DFT results

We ran DFT-PBEsol on trigonal MgCdZn4O6 (P3m1, no. 156) (uniaxial ε_[1-100] = +1.5%, ε⊥ = 0) and found that its average nearest-neighbor distance ⟨dNN⟩ is 1.994 Å, its shortest center-to-vertex distance in the O coordination polyhedron is 1.959 Å and its maximum distance from O to its first-shell neighbors is 2.227 Å.
When trigonal Cd4Hg2STe5 (P3m1, no. 156) (uniaxial ε_[0001] = +2%, ε⊥ = 0) is calculated with DFT-PBE, the average nearest-neighbor distance ⟨dNN⟩ is 2.812 Å, the shortest center-to-vertex distance in the Cd coordination polyhedron is 2.585 Å and the maximum distance from Cd to its first-shell neighbors is 2.888 Å.
We ran DFT-PBE on cubic CsSrF3 (Pm-3m, no. 221) (in the CsHgF3 lattice) and found that its average nearest-neighbor distance ⟨dNN⟩ is 2.530 Å and its ⟨d⟩ from the Sr site to its 6 NNs is 2.336 Å.
We ran PBE+D3(BJ) on hexagonal AlVTe4 (P-6m2, no. 187) (in the GaVTe4 lattice) and found that its average nearest-neighbor distance ⟨dNN⟩ is 2.742 Å and its ⟨d⟩ from the Al site to its 6 NNs is 2.774 Å.
We ran DFT-PBE on InGaAl2O6 (R3) (+1.6% biaxial strain in the (0001) plane, other dimensions held) and found that its average nearest-neighbor distance ⟨dNN⟩ is 1.960 Å, its shortest center-to-vertex distance in the In coordination polyhedron is 2.122 Å and its maximum distance from In to its first-shell neighbors is 2.306 Å.
We ran DFT-r2SCAN on baddeleyite TiO2 (applied [001]–[010] shear of +4.5%) and found that its average nearest-neighbor distance ⟨dNN⟩ is 1.910 Å, its shortest center-to-vertex distance in the Ti coordination polyhedron is 1.870 Å and its maximum distance from Ti to its first-shell neighbors is 2.287 Å.
We ran DFT-r2SCAN on a sheet of TaIrTe4 (+0.5% biaxial strain in its plane) and found that its average nearest-neighbor distance ⟨dNN⟩ is 2.700 Å, its vertical distance between the top and bottom atoms is 3.976 Å, its shortest center-to-vertex distance in the Te coordination polyhedron is 2.647 Å and its maximum distance from Te to its first-shell neighbors is 2.905 Å.
We ran DFT-PBE on tetragonal Mn3Fe3Sn2N2 (P-4m2, no. 115) (+1.6% (100) biaxial strain, out-of-plane dimension fixed) and found that its average nearest-neighbor distance ⟨dNN⟩ is 2.132 Å, its shortest center-to-vertex distance in the Fe coordination polyhedron is 1.955 Å and its maximum distance from Fe to its first-shell neighbors is 1.986 Å.
When rhombohedral InGaPAs (R3m, no. 160) (+1% (0001) biaxial strain, out-of-plane dimension fixed) is calculated with DFT-PBEsol, the average nearest-neighbor distance ⟨dNN⟩ is 2.482 Å, the shortest center-to-vertex distance in the In coordination polyhedron is 2.553 Å and the maximum distance from In to its first-shell neighbors is 2.579 Å.
We ran DFT-PBEsol on trigonal AuCu5I6 (P3m1, no. 156) (+2% (11-20) biaxial strain, out-of-plane dimension fixed) and found that its average nearest-neighbor distance ⟨dNN⟩ is 2.631 Å, its shortest center-to-vertex distance in the Cu coordination polyhedron is 2.609 Å and its maximum distance from Cu to its first-shell neighbors is 2.637 Å.
When luzonite Al0.25Ga0.75As (P-43m, no. 215) is calculated with DFT-PBEsol, the average nearest-neighbor distance ⟨dNN⟩ is 2.460 Å, the a-axis length is 5.689 Å and the ⟨d⟩ from the Ga site to its 4 NNs is 2.465 Å.
When rhombohedral Fe2O3 (R-3c, no. 167) (uniaxial ε_[1-100] = +1.5%, ε⊥ = 0) is calculated with DFT-PBE, the average nearest-neighbor distance ⟨dNN⟩ is 1.902 Å, the shortest center-to-vertex distance in the Fe coordination polyhedron is 1.900 Å and the maximum distance from Fe to its first-shell neighbors is 1.972 Å.
When HfTi4N5 (Immm) (+1.2% shear strain between [010] and [001]) is calculated with DFT-PBE, the average nearest-neighbor distance ⟨dNN⟩ is 2.133 Å, the shortest center-to-vertex distance in the N coordination polyhedron is 2.116 Å and the maximum distance from N to its first-shell neighbors is 2.209 Å.
We ran DFT-PBEsol on tetragonal BaCaVO4 (I4mm, no. 107) (in the SrCaVO4 lattice) and found that its average nearest-neighbor distance ⟨dNN⟩ is 2.046 Å and its ⟨d⟩ from the Ba site to its 9 NNs is 2.637 Å.
When tetragonal Cs2Cd2Cl3I3 (P-4m2, no. 115) (in the Cs2Pb2Cl3I3 lattice) is calculated with DFT-PBE, the average nearest-neighbor distance ⟨dNN⟩ is 3.209 Å and the ⟨d⟩ from the Cd site to its 6 NNs is 3.060 Å.
We ran DFT-PBE on tetragonal ordered Hf0.25Zr0.75O2 (P-4m2, no. 115) (in the HfTi3O8 lattice) and found that its average nearest-neighbor distance ⟨dNN⟩ is 1.972 Å and its ⟨d⟩ from the Zr site to its 6 NNs is 2.009 Å.